{"compound": "trigonal Cs2KAt3", "space_group": "P-3m1, No. 164", "system": "in the unit cell of Rb2KAt3", "method": "DD-r²SCANH", "computed energy gap [eV]": 5.44}
{"compound": "hexagonal Pd2B", "space_group": "P6_3/mmc, No. 194", "method": "PET-OMat-S (machine-learned potential)", "heat of formation [eV/atom]": -0.14}
{"compound": "Ti2VC2Si", "space_group": "P63mc", "method": "PET-OMAD-S (machine-learned potential)", "V/N [Å^3/atom]": 11.2}
{"compound": "rhombohedral AgCd2Ga", "space_group": "R3m, No. 160", "method": "optB88-vdW", "remark": "doubtful: it includes the strain energy of another functional's geometry", "heat of formation [eV/atom]": 0.02}